Copper at the magnesium position (CuMg) (next to 2 As and 3 Br) in hexagonal As1 Br3 Cl2 Mg4 (P-62m) (12.5% Cu) was studied in r2SCAN (remark: doubtful), where its net spin moment of the cell equals 0.998 μB.
A neutral N vacancy (next to 4 Al) in GaAl2N3 (P3m1) (24-atom cell) was studied in TASK (remark: doubtful: the moment doesn't fit the electron count, so bands are partly filled on this k-mesh), where its net spin moment of the cell equals 0.625 μB and its largest spin moment on one atom equals 0.043 μB.